Simulation summary

| compound | space group | case | method | remark | result |
|---|---|---|---|---|---|
| Al(CH₃)₂Cl_ad on the IrAl(110) facet terminated by both Al and Ir in the presence of 3.9 preadsorbed aluminum atoms per nm² | - | supercell area of 1.02 nm² | rev-vdW-DF2 | this method missed its lab check on clean surfaces; it may split as it lands | binding energy to the surface (negative if bound) -1.73 eV; shift in adsorption energy vs. the clean surface (positive if weaker) 0.19 eV |
| surface reaction CH₃C(CH)NH₂* → CH₂C(CH)NH₂* + H* over θ-CuAl₂(101) (Al/Cu termination) | - | - | harmonic transition-state theory on rev-vdW-DF2 | this method missed its lab check on barriers; the surface itself rearranges | base-10 logarithm of the per-site reverse rate constant in s⁻¹ at 300 °C and unit coverages 6.2 |
| Si–H bond breaking in the silicon cluster model Si(SiH₃)F₂–H by the HF₂⁻ anion and NH₄⁺ cation in aqueous solution | - | reactants plus 3 explicit H2O, preformed etchant complex conc. 1 M, associative mechanism | ωB97M-V/SMD//B3LYP-D4 | this method missed its lab check | gas-phase electronic component of the free-energy barrier at 25 °C 114.5 kJ/mol; continuum solvation correction ΔΔG_solv to the free-energy barrier at 25 °C -78.7 kJ/mol; zero-point correction to the Gibbs free energy barrier at 25 °C -3.6 kJ/mol; finite-temperature enthalpy correction to the Gibbs free energy barrier (without ZPVE) at 25 °C -3.6 kJ/mol; −TΔS contribution to ΔG‡ at 25 °C 8.9 kJ/mol |
| zinc-blende GaAs | F-43m | Ni on Ga's site, neutral, 3 unpaired electrons | r2SCAN + T-matrix and Boltzmann transport | this method missed its lab check; leaves out scattering by the defect's spin or reorientation | critical defect density n_c for a 10% loss of lattice thermal conductivity (LTC) at 300 K 6e+19 cm^-3; critical defect density n_c for a 50% loss of lattice thermal conductivity (LTC) at 300 K 8.3e+20 cm^-3 |